## BaCaLa₂O₅ (No. 71)
HSE06 results
computed E_gap: 3.83 eV

## Cs₂O₅P₂S (No. 44), +2% biaxial strain in the (001) plane
HSE06 results
computed E_gap: 5.55 eV

## VMo2 (C2/m)
PBEsol results
computed E_gap: 0.00 eV

## GeInS (No. 129)
HSEsol results
computed E_gap: 0.00 eV

## Al4NAs2Sb (I-4)
HSEsol+SOC results
computed E_gap: 0.57 eV

## CsInMo₂O₈ (No. 164), on the lattice of RbInMo2O8
rev-vdW-DF2+U results
computed E_gap: 4.49 eV

## LuS2 (C2/m)
HSE06 results
computed E_gap: 2.87 eV

## Al₄Cu₅Ta (No. 123)
HSE06 results
computed E_gap: 0.00 eV